Q: What does DFT-PBEsol give for D019 Zr3Al?
A: The energy of formation is -0.30 eV/atom.

Task: estimate the DFT-PBEsol result for Zn2Ga2O5 [R3m].
Answer: energy of formation -1.72 eV/atom

Task: estimate the LAK result for NiZnTa [P6_3/mmc].
Answer: energy of formation -0.11 eV/atom

Task: estimate the SG4 result for Zn2Hg5Te7 [I-4m2].
Answer: energy of formation -0.17 eV/atom

Q: What does DFT-PBEsol give for PtNbTa [Fmmm]?
A: The energy of formation is -0.42 eV/atom.

Task: estimate the SCAN result for InAu5Ge [P4/mmm] (remark: doubtful: it includes the strain energy of another functional's geometry).
Answer: energy of formation -0.07 eV/atom

Task: estimate the DFT-r2SCAN result for Cd5ZnSe3STe2 [Cm].
Answer: energy of formation -0.70 eV/atom

Task: estimate the vdW-DF3-opt2 result for Hg3Cd3S4Se2 [P3m1].
Answer: energy of formation -0.43 eV/atom

Q: What does DFT (LDA) give for LaBaH5 [C2/c] (remark: doubtful: it includes the strain energy of another functional's geometry)?
A: The energy of formation is -0.57 eV/atom.

Task: estimate the PET-OMat-S (machine-learned potential) result for In7Pb2 [P-31m].
Answer: energy of formation 0.00 eV/atom

Q: What does DFT (LDA) give for SnPd2Au [P4/mmm]?
A: The energy of formation is -0.38 eV/atom.

Q: What does DFT-PBEsol give for Ba2ZnTeO6 [Fm-3m]?
A: The energy of formation is -2.07 eV/atom.